Relaxed structures from a DFT study of an adlayer of CN on Al-terminated Ni2Al3(10-11)

They can include metastable forms and reference structures, such as a clean host or a free molecule. Learned potentials proposed many of the starting structures, and made any amorphous part.

A slab (Al60CNNi30), relaxed in rev-vdW-DF2 with the first 50 atoms held:
92
Lattice="11.7163 0 0 -5.5533 10.3166 0 0 0 25" pbc="T T F"
Al 5.361 1.13 6
Al 1.908 3.193 6
Al -1.546 5.256 6
Al 6.716 7.32 6
Al 3.262 9.383 6
Al 2.685 0.572 6.107
Al 8.154 1.882 6.054
Al -0.769 2.635 6.107
Al 4.7 3.946 6.054
Al 7.493 4.698 6.107
Al 1.246 6.009 6.054
Al 4.039 6.762 6.107
Al -2.208 8.072 6.054
Al 0.585 8.825 6.107
Al 6.055 10.136 6.054
Ni 9.837 0.777 7.418
Ni 6.383 2.841 7.418
Ni 2.929 4.904 7.418
Ni -0.524 6.967 7.418
Ni -3.978 9.031 7.418
Ni 7.162 0.221 7.528
Ni 3.708 2.284 7.528
Ni 0.254 4.348 7.528
Ni -3.2 6.411 7.528
Ni 5.063 8.474 7.528
Al 2.598 0.427 8.839
Al -0.856 2.49 8.839
Al 7.407 4.553 8.839
Al 3.953 6.617 8.839
Al 0.499 8.68 8.839
Al 5.391 1.179 8.892
Al 8.184 1.932 8.946
Al 1.937 3.243 8.892
Al 4.73 3.995 8.946
Al -1.517 5.306 8.892
Al 1.276 6.059 8.946
Al 6.746 7.369 8.892
Al -2.178 8.122 8.946
Al 3.292 9.433 8.892
Al 6.085 10.185 8.946
Ni 7.074 0.074 10.257
Ni 3.62 2.138 10.257
Ni 0.166 4.201 10.257
Ni -3.287 6.264 10.257
Ni 4.975 8.328 10.257
Ni 0.945 1.582 10.366
Ni 9.207 3.645 10.366
Ni 5.753 5.708 10.366
Ni 2.299 7.771 10.366
Ni -1.155 9.835 10.366
Al 8.098 1.809 11.644
Al 1.207 5.928 11.641
Al -2.244 7.988 11.637
Al 6.002 10.05 11.647
Al 2.62 0.46 11.724
Al -0.85 2.505 11.704
Al 1.952 3.297 11.739
Al 4.641 3.845 11.679
Al 7.415 4.568 11.71
Al 3.965 6.649 11.729
Al 6.788 7.411 11.738
Al 0.517 8.694 11.717
Al 5.422 1.22 11.77
Al -1.489 5.344 11.774
Al 3.307 9.482 11.771
Ni 0.837 1.392 13.193
Ni 9.097 3.452 13.214
Ni 3.006 4.963 13.224
Ni 5.633 5.539 13.163
Ni -3.929 9.108 13.247
Ni -1.267 9.651 13.209
Ni 9.883 0.868 13.277
Ni 6.402 2.947 13.316
Ni -0.461 7.047 13.282
Ni 2.195 7.572 13.256
Al 7.947 1.573 14.404
Al -0.684 2.734 14.439
Al 1.994 3.128 14.408
Al 7.536 4.794 14.443
Al 1.091 5.662 14.388
Al 6.683 7.317 14.41
Al -2.383 7.779 14.405
Al 5.905 9.876 14.437
Al 2.683 0.575 14.507
Al 5.267 1.167 14.464
Al -1.556 5.238 14.481
Al 0.642 8.943 14.457
Al 3.284 9.35 14.471
Al 4.043 6.778 14.59
Al 4.607 3.806 14.655
C 4.277 5.586 16.244
N 4.586 4.505 16.625

A slab (Al60CNNi30), relaxed in rev-vdW-DF2 with the first 50 atoms held:
92
Lattice="11.7163 0 0 -5.5533 10.3166 0 0 0 25" pbc="T T F"
Al 5.361 1.13 6
Al 1.908 3.193 6
Al -1.546 5.256 6
Al 6.716 7.32 6
Al 3.262 9.383 6
Al 2.685 0.572 6.107
Al 8.154 1.882 6.054
Al -0.769 2.635 6.107
Al 4.7 3.946 6.054
Al 7.493 4.698 6.107
Al 1.246 6.009 6.054
Al 4.039 6.762 6.107
Al -2.208 8.072 6.054
Al 0.585 8.825 6.107
Al 6.055 10.136 6.054
Ni 9.837 0.777 7.418
Ni 6.383 2.841 7.418
Ni 2.929 4.904 7.418
Ni -0.524 6.967 7.418
Ni -3.978 9.031 7.418
Ni 7.162 0.221 7.528
Ni 3.708 2.284 7.528
Ni 0.254 4.348 7.528
Ni -3.2 6.411 7.528
Ni 5.063 8.474 7.528
Al 2.598 0.427 8.839
Al -0.856 2.49 8.839
Al 7.407 4.553 8.839
Al 3.953 6.617 8.839
Al 0.499 8.68 8.839
Al 5.391 1.179 8.892
Al 8.184 1.932 8.946
Al 1.937 3.243 8.892
Al 4.73 3.995 8.946
Al -1.517 5.306 8.892
Al 1.276 6.059 8.946
Al 6.746 7.369 8.892
Al -2.178 8.122 8.946
Al 3.292 9.433 8.892
Al 6.085 10.185 8.946
Ni 7.074 0.074 10.257
Ni 3.62 2.138 10.257
Ni 0.166 4.201 10.257
Ni -3.287 6.264 10.257
Ni 4.975 8.328 10.257
Ni 0.945 1.582 10.366
Ni 9.207 3.645 10.366
Ni 5.753 5.708 10.366
Ni 2.299 7.771 10.366
Ni -1.155 9.835 10.366
Al 4.651 3.869 11.641
Al 1.187 5.92 11.622
Al -2.271 7.988 11.636
Al 2.616 0.446 11.688
Al 8.11 1.782 11.653
Al -0.858 2.494 11.7
Al 7.417 4.581 11.724
Al 3.978 6.653 11.737
Al 0.51 8.704 11.703
Al 5.997 10.031 11.696
Al 5.418 1.225 11.751
Al 1.958 3.28 11.758
Al -1.499 5.344 11.753
Al 6.763 7.4 11.816
Al 3.317 9.463 11.808
Ni 0.868 1.443 13.144
Ni 2.163 7.567 13.149
Ni 9.093 3.474 13.167
Ni 2.953 4.95 13.249
Ni -0.517 7.043 13.243
Ni -3.908 9.142 13.205
Ni -1.231 9.663 13.15
Ni 9.902 0.847 13.307
Ni 6.441 2.898 13.26
Ni 5.626 5.53 13.255
Al 2.762 0.634 14.444
Al 5.432 1.05 14.445
Al -0.73 2.746 14.442
Al 4.532 3.614 14.407
Al -1.647 5.285 14.447
Al 1.027 5.708 14.383
Al -2.343 7.917 14.444
Al 8.065 1.683 14.468
Al 1.894 3.162 14.483
Al 7.484 4.691 14.505
Al 3.937 6.649 14.528
Al 0.583 8.796 14.486
Al 3.155 9.392 14.546
Al 6.83 7.273 14.572
Al 6.098 10.138 14.606
C 5.513 8.46 15.53
N 4.224 8.181 15.602

A slab (Al60C5N5Ni30), relaxed in rev-vdW-DF2 with the first 50 atoms held:
100
Lattice="11.7163 0 0 -5.5533 10.3166 0 0 0 25" pbc="T T F"
Al 5.361 1.13 6
Al 1.908 3.193 6
Al -1.546 5.256 6
Al 6.716 7.32 6
Al 3.262 9.383 6
Al 2.685 0.572 6.107
Al 8.154 1.882 6.054
Al -0.769 2.635 6.107
Al 4.7 3.946 6.054
Al 7.493 4.698 6.107
Al 1.246 6.009 6.054
Al 4.039 6.762 6.107
Al -2.208 8.072 6.054
Al 0.585 8.825 6.107
Al 6.055 10.136 6.054
Ni 9.837 0.777 7.418
Ni 6.383 2.841 7.418
Ni 2.929 4.904 7.418
Ni -0.524 6.967 7.418
Ni -3.978 9.031 7.418
Ni 7.162 0.221 7.528
Ni 3.708 2.284 7.528
Ni 0.254 4.348 7.528
Ni -3.2 6.411 7.528
Ni 5.063 8.474 7.528
Al 2.598 0.427 8.839
Al -0.856 2.49 8.839
Al 7.407 4.553 8.839
Al 3.953 6.617 8.839
Al 0.499 8.68 8.839
Al 5.391 1.179 8.892
Al 8.184 1.932 8.946
Al 1.937 3.243 8.892
Al 4.73 3.995 8.946
Al -1.517 5.306 8.892
Al 1.276 6.059 8.946
Al 6.746 7.369 8.892
Al -2.178 8.122 8.946
Al 3.292 9.433 8.892
Al 6.085 10.185 8.946
Ni 7.074 0.074 10.257
Ni 3.62 2.138 10.257
Ni 0.166 4.201 10.257
Ni -3.287 6.264 10.257
Ni 4.975 8.328 10.257
Ni 0.945 1.582 10.366
Ni 9.207 3.645 10.366
Ni 5.753 5.708 10.366
Ni 2.299 7.771 10.366
Ni -1.155 9.835 10.366
Al 8.09 1.777 11.664
Al -0.853 2.496 11.696
Al 4.654 3.854 11.697
Al 7.42 4.578 11.692
Al -1.486 5.368 11.695
Al 1.183 5.904 11.671
Al 3.969 6.644 11.726
Al -2.266 7.994 11.663
Al 0.499 8.705 11.705
Al 6.009 10.039 11.687
Al 2.653 0.486 11.771
Al 5.402 1.228 11.788
Al 1.97 3.281 11.786
Al 6.763 7.429 11.774
Al 3.329 9.465 11.783
Ni 0.852 1.44 13.12
Ni 9.106 3.474 13.104
Ni 2.163 7.604 13.091
Ni 6.489 2.932 13.166
Ni 5.686 5.595 13.202
Ni -0.479 7.03 13.203
Ni -3.887 9.119 13.202
Ni -1.254 9.648 13.2
Ni 9.837 0.87 13.288
Ni 2.939 4.977 13.296
Al -1.466 5.195 14.321
Al -0.774 2.647 14.44
Al 5.513 1.061 14.496
Al 1.795 3.238 14.506
Al 4.752 3.917 14.536
Al 7.569 4.763 14.523
Al 3.947 6.692 14.49
Al 6.788 7.328 14.489
Al 0.542 8.776 14.549
Al 3.111 9.452 14.489
Al 6.034 10.139 14.532
Al 1.151 5.885 14.62
Al -2.324 7.761 14.562
Al 8.071 1.79 14.653
Al 2.669 0.317 14.758
N 2.88 2.042 15.533
C 4.166 2.259 15.488
C 5.431 8.483 15.49
N 4.153 8.216 15.593
C 7.772 3.613 16.216
C 0.859 7.621 16.221
C -2.477 9.351 16.342
N 8.067 2.535 16.611
N 1.218 6.551 16.586
N -2.225 8.229 16.624

A slab (Al60C5N5Ni30), relaxed in rev-vdW-DF2 with the first 50 atoms held:
100
Lattice="11.7163 0 0 -5.5533 10.3166 0 0 0 25" pbc="T T F"
Al 5.361 1.13 6
Al 1.908 3.193 6
Al -1.546 5.256 6
Al 6.716 7.32 6
Al 3.262 9.383 6
Al 2.685 0.572 6.107
Al 8.154 1.882 6.054
Al -0.769 2.635 6.107
Al 4.7 3.946 6.054
Al 7.493 4.698 6.107
Al 1.246 6.009 6.054
Al 4.039 6.762 6.107
Al -2.208 8.072 6.054
Al 0.585 8.825 6.107
Al 6.055 10.136 6.054
Ni 9.837 0.777 7.418
Ni 6.383 2.841 7.418
Ni 2.929 4.904 7.418
Ni -0.524 6.967 7.418
Ni -3.978 9.031 7.418
Ni 7.162 0.221 7.528
Ni 3.708 2.284 7.528
Ni 0.254 4.348 7.528
Ni -3.2 6.411 7.528
Ni 5.063 8.474 7.528
Al 2.598 0.427 8.839
Al -0.856 2.49 8.839
Al 7.407 4.553 8.839
Al 3.953 6.617 8.839
Al 0.499 8.68 8.839
Al 5.391 1.179 8.892
Al 8.184 1.932 8.946
Al 1.937 3.243 8.892
Al 4.73 3.995 8.946
Al -1.517 5.306 8.892
Al 1.276 6.059 8.946
Al 6.746 7.369 8.892
Al -2.178 8.122 8.946
Al 3.292 9.433 8.892
Al 6.085 10.185 8.946
Ni 7.074 0.074 10.257
Ni 3.62 2.138 10.257
Ni 0.166 4.201 10.257
Ni -3.287 6.264 10.257
Ni 4.975 8.328 10.257
Ni 0.945 1.582 10.366
Ni 9.207 3.645 10.366
Ni 5.753 5.708 10.366
Ni 2.299 7.771 10.366
Ni -1.155 9.835 10.366
Al 2.624 0.462 11.731
Al 5.425 1.249 11.716
Al 8.098 1.801 11.691
Al -0.83 2.525 11.731
Al 1.971 3.312 11.716
Al 4.644 3.864 11.691
Al 7.432 4.588 11.731
Al -1.482 5.375 11.716
Al 1.19 5.927 11.691
Al 3.978 6.652 11.731
Al 6.78 7.439 11.716
Al -2.264 7.991 11.691
Al 0.524 8.715 11.731
Al 3.326 9.502 11.716
Al 5.999 10.054 11.691
Ni 9.896 0.886 13.241
Ni 0.85 1.408 13.181
Ni 6.443 2.95 13.241
Ni 9.113 3.471 13.181
Ni 2.989 5.013 13.241
Ni 5.659 5.535 13.181
Ni -0.465 7.076 13.241
Ni 2.205 7.598 13.181
Ni -3.919 9.139 13.241
Ni -1.249 9.661 13.181
Al 5.386 1.141 14.349
Al 1.933 3.204 14.349
Al -1.522 5.268 14.349
Al 6.741 7.331 14.349
Al 3.286 9.395 14.349
Al 2.722 0.634 14.57
Al 8.045 1.686 14.624
Al -0.731 2.698 14.57
Al 4.591 3.749 14.625
Al 7.531 4.761 14.57
Al 1.137 5.812 14.624
Al 4.077 6.825 14.57
Al -2.317 7.876 14.624
Al 0.623 8.887 14.57
Al 5.945 9.939 14.624
C -0.522 1.469 16.213
C 7.74 3.532 16.213
C 4.287 5.596 16.213
C 0.833 7.658 16.213
C -2.621 9.722 16.213
N 11.487 0.373 16.552
N 8.033 2.435 16.552
N 4.579 4.5 16.552
N 1.125 6.561 16.552
N -2.328 8.625 16.552

A slab (Al60C5N5Ni30), relaxed in rev-vdW-DF2 with the first 50 atoms held:
100
Lattice="11.7163 0 0 -5.5533 10.3166 0 0 0 25" pbc="T T F"
Al 5.361 1.13 6
Al 1.908 3.193 6
Al -1.546 5.256 6
Al 6.716 7.32 6
Al 3.262 9.383 6
Al 2.685 0.572 6.107
Al 8.154 1.882 6.054
Al -0.769 2.635 6.107
Al 4.7 3.946 6.054
Al 7.493 4.698 6.107
Al 1.246 6.009 6.054
Al 4.039 6.762 6.107
Al -2.208 8.072 6.054
Al 0.585 8.825 6.107
Al 6.055 10.136 6.054
Ni 9.837 0.777 7.418
Ni 6.383 2.841 7.418
Ni 2.929 4.904 7.418
Ni -0.524 6.967 7.418
Ni -3.978 9.031 7.418
Ni 7.162 0.221 7.528
Ni 3.708 2.284 7.528
Ni 0.254 4.348 7.528
Ni -3.2 6.411 7.528
Ni 5.063 8.474 7.528
Al 2.598 0.427 8.839
Al -0.856 2.49 8.839
Al 7.407 4.553 8.839
Al 3.953 6.617 8.839
Al 0.499 8.68 8.839
Al 5.391 1.179 8.892
Al 8.184 1.932 8.946
Al 1.937 3.243 8.892
Al 4.73 3.995 8.946
Al -1.517 5.306 8.892
Al 1.276 6.059 8.946
Al 6.746 7.369 8.892
Al -2.178 8.122 8.946
Al 3.292 9.433 8.892
Al 6.085 10.185 8.946
Ni 7.074 0.074 10.257
Ni 3.62 2.138 10.257
Ni 0.166 4.201 10.257
Ni -3.287 6.264 10.257
Ni 4.975 8.328 10.257
Ni 0.945 1.582 10.366
Ni 9.207 3.645 10.366
Ni 5.753 5.708 10.366
Ni 2.299 7.771 10.366
Ni -1.155 9.835 10.366
Al 2.626 0.469 11.718
Al 5.438 1.242 11.711
Al 8.116 1.78 11.684
Al -0.837 2.518 11.739
Al 4.651 3.852 11.696
Al 7.423 4.581 11.723
Al -1.492 5.371 11.711
Al 1.179 5.911 11.681
Al 3.969 6.645 11.721
Al -2.271 7.989 11.665
Al 0.506 8.705 11.701
Al 6.013 10.058 11.688
Al 1.97 3.292 11.763
Al 6.757 7.435 11.762
Al 3.345 9.469 11.763
Ni 2.167 7.599 13.094
Ni 9.889 0.874 13.241
Ni 0.882 1.464 13.238
Ni 6.46 2.924 13.235
Ni 9.097 3.475 13.175
Ni 5.649 5.544 13.166
Ni -0.495 7.067 13.216
Ni -3.881 9.14 13.166
Ni -1.238 9.665 13.152
Ni 2.967 4.967 13.305
Al 5.448 1.096 14.343
Al -1.602 5.309 14.343
Al 6.832 7.299 14.45
Al 1.915 3.208 14.461
Al 3.973 6.673 14.477
Al 0.589 8.821 14.539
Al 3.18 9.426 14.451
Al 6.067 10.11 14.53
Al 2.769 0.634 14.563
Al 8.08 1.722 14.643
Al -0.747 2.73 14.586
Al 4.598 3.702 14.626
Al 7.494 4.714 14.566
Al 1.084 5.811 14.605
Al -2.311 7.933 14.606
C 5.492 8.448 15.489
N 4.209 8.194 15.568
C 9.804 2.336 16.243
C 6.323 4.349 16.222
C 0.868 7.63 16.193
C -2.602 9.737 16.219
N 1.189 6.543 16.54
N 8.704 2.075 16.599
N 5.219 4.092 16.566
N -2.321 8.643 16.576

A slab (Al60C7N7Ni30), relaxed in rev-vdW-DF2 with the first 50 atoms held:
104
Lattice="11.7163 0 0 -5.5533 10.3166 0 0 0 25" pbc="T T F"
Al 5.361 1.13 6
Al 1.908 3.193 6
Al -1.546 5.256 6
Al 6.716 7.32 6
Al 3.262 9.383 6
Al 2.685 0.572 6.107
Al 8.154 1.882 6.054
Al -0.769 2.635 6.107
Al 4.7 3.946 6.054
Al 7.493 4.698 6.107
Al 1.246 6.009 6.054
Al 4.039 6.762 6.107
Al -2.208 8.072 6.054
Al 0.585 8.825 6.107
Al 6.055 10.136 6.054
Ni 9.837 0.777 7.418
Ni 6.383 2.841 7.418
Ni 2.929 4.904 7.418
Ni -0.524 6.967 7.418
Ni -3.978 9.031 7.418
Ni 7.162 0.221 7.528
Ni 3.708 2.284 7.528
Ni 0.254 4.348 7.528
Ni -3.2 6.411 7.528
Ni 5.063 8.474 7.528
Al 2.598 0.427 8.839
Al -0.856 2.49 8.839
Al 7.407 4.553 8.839
Al 3.953 6.617 8.839
Al 0.499 8.68 8.839
Al 5.391 1.179 8.892
Al 8.184 1.932 8.946
Al 1.937 3.243 8.892
Al 4.73 3.995 8.946
Al -1.517 5.306 8.892
Al 1.276 6.059 8.946
Al 6.746 7.369 8.892
Al -2.178 8.122 8.946
Al 3.292 9.433 8.892
Al 6.085 10.185 8.946
Ni 7.074 0.074 10.257
Ni 3.62 2.138 10.257
Ni 0.166 4.201 10.257
Ni -3.287 6.264 10.257
Ni 4.975 8.328 10.257
Ni 0.945 1.582 10.366
Ni 9.207 3.645 10.366
Ni 5.753 5.708 10.366
Ni 2.299 7.771 10.366
Ni -1.155 9.835 10.366
Al 8.093 1.783 11.67
Al -0.857 2.499 11.686
Al 4.654 3.86 11.702
Al 7.422 4.582 11.699
Al -1.487 5.38 11.681
Al 1.203 5.904 11.678
Al -2.275 8 11.662
Al 0.508 8.702 11.705
Al 5.997 10.036 11.71
Al 2.65 0.498 11.791
Al 5.411 1.238 11.773
Al 1.981 3.296 11.756
Al 3.993 6.679 11.79
Al 6.771 7.43 11.773
Al 3.327 9.477 11.764
Ni 0.815 1.46 13.067
Ni 9.123 3.485 13.107
Ni 2.159 7.601 13.098
Ni 9.85 0.891 13.238
Ni 6.503 2.936 13.188
Ni 5.669 5.565 13.173
Ni -0.487 7.037 13.186
Ni -1.248 9.63 13.173
Ni 3 4.995 13.295
Ni -3.879 9.14 13.254
Al -1.445 5.204 14.292
Al 5.512 1.041 14.449
Al 1.847 3.228 14.426
Al 3.073 9.517 14.421
Al -0.777 2.673 14.497
Al 7.592 4.8 14.508
Al 6.714 7.341 14.454
Al 0.538 8.752 14.543
Al 4.798 3.843 14.633
Al 1.147 5.847 14.605
Al -2.364 7.713 14.565
Al 8.081 1.823 14.658
Al 6.065 10.198 14.659
Al 2.736 0.245 14.829
Al 3.952 6.593 14.77
C 3.993 2.11 15.319
C 5.259 8.476 15.353
N 2.73 1.978 15.58
N 3.995 8.307 15.579
C -0.42 1.666 16.226
C 7.864 3.65 16.192
C 0.864 7.601 16.211
C 4.54 5.437 16.355
C -2.347 9.282 16.369
N 8.155 2.57 16.584
N 1.212 6.527 16.57
N -2.148 8.144 16.627
N 0.056 0.672 16.656
N 4.971 4.399 16.716

A slab (Al60C7N7Ni30), relaxed in rev-vdW-DF2 with the first 50 atoms held:
104
Lattice="11.7163 0 0 -5.5533 10.3166 0 0 0 25" pbc="T T F"
Al 5.361 1.13 6
Al 1.908 3.193 6
Al -1.546 5.256 6
Al 6.716 7.32 6
Al 3.262 9.383 6
Al 2.685 0.572 6.107
Al 8.154 1.882 6.054
Al -0.769 2.635 6.107
Al 4.7 3.946 6.054
Al 7.493 4.698 6.107
Al 1.246 6.009 6.054
Al 4.039 6.762 6.107
Al -2.208 8.072 6.054
Al 0.585 8.825 6.107
Al 6.055 10.136 6.054
Ni 9.837 0.777 7.418
Ni 6.383 2.841 7.418
Ni 2.929 4.904 7.418
Ni -0.524 6.967 7.418
Ni -3.978 9.031 7.418
Ni 7.162 0.221 7.528
Ni 3.708 2.284 7.528
Ni 0.254 4.348 7.528
Ni -3.2 6.411 7.528
Ni 5.063 8.474 7.528
Al 2.598 0.427 8.839
Al -0.856 2.49 8.839
Al 7.407 4.553 8.839
Al 3.953 6.617 8.839
Al 0.499 8.68 8.839
Al 5.391 1.179 8.892
Al 8.184 1.932 8.946
Al 1.937 3.243 8.892
Al 4.73 3.995 8.946
Al -1.517 5.306 8.892
Al 1.276 6.059 8.946
Al 6.746 7.369 8.892
Al -2.178 8.122 8.946
Al 3.292 9.433 8.892
Al 6.085 10.185 8.946
Ni 7.074 0.074 10.257
Ni 3.62 2.138 10.257
Ni 0.166 4.201 10.257
Ni -3.287 6.264 10.257
Ni 4.975 8.328 10.257
Ni 0.945 1.582 10.366
Ni 9.207 3.645 10.366
Ni 5.753 5.708 10.366
Ni 2.299 7.771 10.366
Ni -1.155 9.835 10.366
Al 8.085 1.793 11.667
Al 4.635 3.849 11.711
Al 7.416 4.577 11.685
Al -1.469 5.358 11.739
Al 1.209 5.906 11.706
Al 3.964 6.626 11.699
Al 6.78 7.447 11.687
Al -2.249 7.984 11.683
Al 0.511 8.701 11.721
Al 3.331 9.501 11.703
Al 6.002 10.06 11.665
Al 2.64 0.497 11.789
Al 5.4 1.228 11.78
Al -0.811 2.56 11.774
Al 1.976 3.294 11.799
Ni 0.805 1.385 13.149
Ni 9.088 3.491 13.071
Ni 5.681 5.558 13.142
Ni 2.211 7.638 13.137
Ni 9.883 0.897 13.249
Ni 6.444 2.939 13.162
Ni -0.448 7.034 13.239
Ni -3.913 9.112 13.229
Ni -1.257 9.656 13.194
Ni 3.034 5.034 13.267
Al 6.865 7.248 14.304
Al 3.138 9.502 14.325
Al -1.639 5.299 14.385
Al 5.504 1.08 14.464
Al 1.892 3.237 14.466
Al 7.507 4.675 14.51
Al 4.142 7.006 14.474
Al 5.848 9.737 14.535
Al 8.053 1.796 14.594
Al -2.254 7.853 14.6
Al 0.557 8.823 14.555
Al 2.609 0.331 14.748
Al 1.307 5.976 14.684
Al -0.783 2.381 14.779
Al 4.712 4.115 14.816
C 4.2 2.271 15.45
C 0.354 4.25 15.36
N 2.92 2.033 15.503
N -0.886 4.083 15.666
C 7.787 3.559 16.212
C 4.406 6.031 16.241
C -0.293 1.081 16.299
C 0.886 7.746 16.261
C -2.533 9.381 16.348
N 8.108 2.477 16.573
N 1.337 6.724 16.65
N -2.223 8.277 16.642
N 6.078 10.26 16.554
N 4.808 5.044 16.755

A slab (Al60C7N7Ni30), relaxed in rev-vdW-DF2 with the first 50 atoms held:
104
Lattice="11.7163 0 0 -5.5533 10.3166 0 0 0 25" pbc="T T F"
Al 5.361 1.13 6
Al 1.908 3.193 6
Al -1.546 5.256 6
Al 6.716 7.32 6
Al 3.262 9.383 6
Al 2.685 0.572 6.107
Al 8.154 1.882 6.054
Al -0.769 2.635 6.107
Al 4.7 3.946 6.054
Al 7.493 4.698 6.107
Al 1.246 6.009 6.054
Al 4.039 6.762 6.107
Al -2.208 8.072 6.054
Al 0.585 8.825 6.107
Al 6.055 10.136 6.054
Ni 9.837 0.777 7.418
Ni 6.383 2.841 7.418
Ni 2.929 4.904 7.418
Ni -0.524 6.967 7.418
Ni -3.978 9.031 7.418
Ni 7.162 0.221 7.528
Ni 3.708 2.284 7.528
Ni 0.254 4.348 7.528
Ni -3.2 6.411 7.528
Ni 5.063 8.474 7.528
Al 2.598 0.427 8.839
Al -0.856 2.49 8.839
Al 7.407 4.553 8.839
Al 3.953 6.617 8.839
Al 0.499 8.68 8.839
Al 5.391 1.179 8.892
Al 8.184 1.932 8.946
Al 1.937 3.243 8.892
Al 4.73 3.995 8.946
Al -1.517 5.306 8.892
Al 1.276 6.059 8.946
Al 6.746 7.369 8.892
Al -2.178 8.122 8.946
Al 3.292 9.433 8.892
Al 6.085 10.185 8.946
Ni 7.074 0.074 10.257
Ni 3.62 2.138 10.257
Ni 0.166 4.201 10.257
Ni -3.287 6.264 10.257
Ni 4.975 8.328 10.257
Ni 0.945 1.582 10.366
Ni 9.207 3.645 10.366
Ni 5.753 5.708 10.366
Ni 2.299 7.771 10.366
Ni -1.155 9.835 10.366
Al 1.204 5.896 11.64
Al 8.1 1.786 11.686
Al -0.838 2.507 11.711
Al 4.633 3.853 11.689
Al 7.415 4.576 11.714
Al -1.51 5.359 11.726
Al 3.972 6.688 11.747
Al -2.269 7.981 11.651
Al 0.508 8.693 11.675
Al 6.011 10.046 11.698
Al 2.643 0.49 11.787
Al 5.411 1.225 11.787
Al 1.974 3.287 11.785
Al 6.784 7.417 11.789
Al 3.341 9.476 11.757
Ni 9.126 3.499 13.129
Ni 5.627 5.579 13.092
Ni -0.451 7.001 13.101
Ni 2.154 7.612 13.066
Ni -1.211 9.632 13.139
Ni 9.872 0.897 13.242
Ni 0.869 1.435 13.18
Ni 2.98 5.027 13.228
Ni 6.449 2.868 13.275
Ni -3.921 9.135 13.254
Al -1.439 5.237 14.403
Al 2.997 9.546 14.398
Al 5.604 0.962 14.49
Al 1.879 3.231 14.491
Al 7.421 4.596 14.453
Al 6.65 7.36 14.515
Al -2.235 7.967 14.463
Al 0.526 8.675 14.523
Al -0.755 2.677 14.557
Al 4.722 3.894 14.615
Al 1.155 5.826 14.557
Al 5.957 10.137 14.637
Al 8.145 1.85 14.696
Al 3.924 6.607 14.723
Al 2.567 0.385 14.787
C 3.536 2.431 15.361
C 5.13 8.41 15.351
C 8.036 6.198 15.463
N 4.051 1.264 15.583
N -2.407 6.445 15.604
N 3.871 8.31 15.59
C 0.782 7.535 16.205
C 9.823 2.437 16.259
C 4.596 5.497 16.303
C 1.281 0.35 16.371
N 8.717 2.249 16.642
N 1.125 6.464 16.577
N 0.164 0.209 16.735
N 5.076 4.474 16.658

A slab (Al60C7N7Ni30), relaxed in rev-vdW-DF2 with the first 50 atoms held:
104
Lattice="11.7163 0 0 -5.5533 10.3166 0 0 0 25" pbc="T T F"
Al 5.361 1.13 6
Al 1.908 3.193 6
Al -1.546 5.256 6
Al 6.716 7.32 6
Al 3.262 9.383 6
Al 2.685 0.572 6.107
Al 8.154 1.882 6.054
Al -0.769 2.635 6.107
Al 4.7 3.946 6.054
Al 7.493 4.698 6.107
Al 1.246 6.009 6.054
Al 4.039 6.762 6.107
Al -2.208 8.072 6.054
Al 0.585 8.825 6.107
Al 6.055 10.136 6.054
Ni 9.837 0.777 7.418
Ni 6.383 2.841 7.418
Ni 2.929 4.904 7.418
Ni -0.524 6.967 7.418
Ni -3.978 9.031 7.418
Ni 7.162 0.221 7.528
Ni 3.708 2.284 7.528
Ni 0.254 4.348 7.528
Ni -3.2 6.411 7.528
Ni 5.063 8.474 7.528
Al 2.598 0.427 8.839
Al -0.856 2.49 8.839
Al 7.407 4.553 8.839
Al 3.953 6.617 8.839
Al 0.499 8.68 8.839
Al 5.391 1.179 8.892
Al 8.184 1.932 8.946
Al 1.937 3.243 8.892
Al 4.73 3.995 8.946
Al -1.517 5.306 8.892
Al 1.276 6.059 8.946
Al 6.746 7.369 8.892
Al -2.178 8.122 8.946
Al 3.292 9.433 8.892
Al 6.085 10.185 8.946
Ni 7.074 0.074 10.257
Ni 3.62 2.138 10.257
Ni 0.166 4.201 10.257
Ni -3.287 6.264 10.257
Ni 4.975 8.328 10.257
Ni 0.945 1.582 10.366
Ni 9.207 3.645 10.366
Ni 5.753 5.708 10.366
Ni 2.299 7.771 10.366
Ni -1.155 9.835 10.366
Al 8.086 1.777 11.658
Al -0.858 2.485 11.689
Al 4.654 3.853 11.707
Al 1.174 5.906 11.672
Al 3.967 6.633 11.705
Al -2.258 7.984 11.679
Al 0.495 8.698 11.691
Al 3.334 9.457 11.736
Al 6.014 10.032 11.665
Al 2.641 0.507 11.765
Al 5.418 1.241 11.78
Al 1.974 3.282 11.789
Al 7.455 4.608 11.767
Al -1.511 5.356 11.758
Al 6.776 7.428 11.785
Ni 0.814 1.45 13.128
Ni 9.132 3.415 13.087
Ni 2.179 7.614 13.06
Ni 9.842 0.811 13.181
Ni 6.474 2.948 13.248
Ni 5.687 5.57 13.15
Ni -0.456 7.044 13.218
Ni -3.873 9.134 13.192
Ni -1.243 9.705 13.156
Ni 2.925 4.994 13.29
Al -1.283 5.096 14.396
Al 3.977 6.697 14.447
Al 3.178 9.409 14.416
Al 5.405 1.122 14.487
Al -0.866 2.506 14.549
Al 1.647 3.34 14.492
Al 6.799 7.299 14.51
Al 0.603 8.855 14.508
Al 6.034 10.098 14.483
Al 8.037 1.684 14.599
Al 4.641 3.95 14.643
Al -2.155 8.005 14.622
Al 2.594 0.393 14.75
Al 1.207 5.997 14.671
Al 7.42 4.517 14.751
C -3.265 6.46 15.345
C 3.915 2.197 15.365
C 5.442 8.484 15.504
N 2.643 2.106 15.58
N -2.775 5.296 15.592
N 4.171 8.198 15.58
C 9.713 2.247 16.241
C 0.962 7.76 16.214
C 6.123 4.573 16.336
C -2.419 9.56 16.345
N 8.605 2.04 16.602
N 1.324 6.702 16.607
N 4.994 4.498 16.686
N -2.008 8.52 16.732
